Calculated properties

## VBr<sub>3</sub> (vanadium tribromide), freestanding sheet
DFT (r2SCAN) results
largest on-site spin moment: 2.019 Bohr magnetons

## Cu<sub>2</sub>GaAlO<sub>4</sub> (space group No. 12), neutral Cu monovacancy, 32-atom simulation cell, +2.4% equibiaxial strain parallel to (10-10)
DFT (PBEsol) results
largest on-site spin moment: 0.153 Bohr magnetons

## B2SbAs (space group P-4m2), neutral As vacancy, 32-atom cell
PBE+D3 results
largest on-site spin moment: 0.232 Bohr magnetons

## VTaO4 (space group I41md)
SCAN results
largest on-site spin moment: 1.801 Bohr magnetons

## Cr<sub>2</sub>TaNbO<sub>8</sub> (space group No. 21)
DFT (r2SCAN) results
largest on-site spin moment: 2.867 Bohr magnetons

## MnNi<sub>2</sub>TiO<sub>6</sub> (space group No. 146)
DFT (PBEsol) results
largest on-site spin moment: 2.359 Bohr magnetons

## GeSn<sub>3</sub>Si<sub>2</sub>N<sub>8</sub> (space group No. 5), neutral Sn monovacancy (site 2 of 2), cell size N<sub>atoms</sub> = 28
DFT (PBEsol) results
remark: doubtful
largest on-site spin moment: 0.514 Bohr magnetons

## Ta<sub>3</sub>NbN<sub>4</sub>O<sub>4</sub> (space group No. 8), substitutional Mo on the Ta site (site 1 of 3), substituted fraction x = 1/12
r2SCAN+rVV10 results
remark: doubtful: differences from other cells or methods may come from unequal k-meshes, smearings or other settings
largest on-site spin moment: 0.425 Bohr magnetons